First-principles data

TiMoB2 (titanium molybdenum boride) [Amm2], (0 0 1) face by BEEF-vdW, on RPBE's structures -> adsorption energy of H by BEEF-vdW -0.61 eV, adsorption energy of Cl by BEEF-vdW -2.62 eV, adsorption energy of H less that of Cl by BEEF-vdW 2.01 eV
DyRhBi intermetallic [P-62m], (11-21) face by BEEF-vdW, on RPBE's structures -> adsorption energy of H by BEEF-vdW -0.45 eV, adsorption energy of OOH by BEEF-vdW 1.97 eV, adsorption energy of H less that of OOH by BEEF-vdW -2.42 eV